HSE06 gives interstitial Ti in 4H-SiC (global-minimum configuration found for each charge state) (remark: the spin is unsure; not checked against measurements) a lowest principal value of the elastic dipole (positive if it expands the crystal) (charge 0) of 5.8 eV, a middle principal value of the elastic dipole (positive if it expands the crystal) (charge 0) of 19.7 eV and a highest principal value of the elastic dipole (positive if it expands the crystal) (charge 0) of 28.6 eV.
HSE06 gives a substitutional Ti impurity at the Hf site in monoclinic HfO2 (P21/c, #14) (global-minimum configuration found for each charge state) (remark: not checked against measurements) a lowest principal value of the elastic dipole (positive if it expands the crystal) (charge 0) of -9.8 eV, a middle principal value of the elastic dipole (positive if it expands the crystal) (charge 0) of -6.7 eV and a highest principal value of the elastic dipole (positive if it expands the crystal) (charge 0) of -5.2 eV.
r2SCAN predicts that a substitutional Tc impurity at the Ga site in wurtzite GaN (global-minimum configuration found for each charge state) (remark: not checked against measurements) has a lowest principal value of the elastic dipole (positive if it expands the crystal) (charge +1, Fermi level at the valence band top) of 0.9 eV, a middle principal value of the elastic dipole (positive if it expands the crystal) (charge +1, Fermi level at the valence band top) of 6.0 eV and a highest principal value of the elastic dipole (positive if it expands the crystal) (charge +1, Fermi level at the valence band top) of 7.3 eV.
HSE06 predicts that a substitutional Co impurity at the Si site in zinc-blende Si0.5Ge0.5 (ordered phase of the alloy, minimum-energy defect configuration at each q) (remark: not checked against measurements) has a lowest principal value of the elastic dipole (positive if it expands the crystal) (charge -1, Fermi level at the valence band top) of -4.6 eV, a middle principal value of the elastic dipole (positive if it expands the crystal) (charge -1, Fermi level at the valence band top) of 3.0 eV and a highest principal value of the elastic dipole (positive if it expands the crystal) (charge -1, Fermi level at the valence band top) of 3.2 eV.
PBEsol gives interstitial Zn in quartz (SiO2) (P3221, #154) (in the lowest-lying minimum on its diffusion path) (remark: not checked against measurements) a lowest principal value of the elastic dipole (positive if it expands the crystal) (charge +2, Fermi level at the valence band top) of -1.1 eV, a middle principal value of the elastic dipole (positive if it expands the crystal) (charge +2, Fermi level at the valence band top) of -0.1 eV and a highest principal value of the elastic dipole (positive if it expands the crystal) (charge +2, Fermi level at the valence band top) of 2.6 eV.
HSE06 predicts that B on Al's site next to C on N's site in wurtzite AlN (P63mc) (in its lowest form at each charge) (remark: not checked against measurements) has a lowest principal value of the elastic dipole (positive if it expands the crystal) (charge -1, Fermi level at the valence band top) of -13.9 eV, a middle principal value of the elastic dipole (positive if it expands the crystal) (charge -1, Fermi level at the valence band top) of -4.6 eV and a highest principal value of the elastic dipole (positive if it expands the crystal) (charge -1, Fermi level at the valence band top) of -3.3 eV.
DD-r²SCAN gives a vacancy adjacent to interstitial H in diamond cubic Si (global-minimum configuration found for each charge state) (remark: the spin is unsure) a lowest principal value of the elastic dipole (positive if it expands the crystal) (charge -1, Fermi level at the valence band top) of -7.0 eV, a middle principal value of the elastic dipole (positive if it expands the crystal) (charge -1, Fermi level at the valence band top) of -7.0 eV and a highest principal value of the elastic dipole (positive if it expands the crystal) (charge -1, Fermi level at the valence band top) of 0.8 eV.
r2SCAN predicts that a substitutional N impurity at the O site adjacent to an O monovacancy in alpha-Al2O3 (R-3c, #167) (global-minimum configuration found for each charge state) (remark: not checked against measurements) has a lowest principal value of the elastic dipole (positive if it expands the crystal) (charge +1, Fermi level at the valence band top) of 0.7 eV, a middle principal value of the elastic dipole (positive if it expands the crystal) (charge +1, Fermi level at the valence band top) of 6.9 eV and a highest principal value of the elastic dipole (positive if it expands the crystal) (charge +1, Fermi level at the valence band top) of 15.2 eV.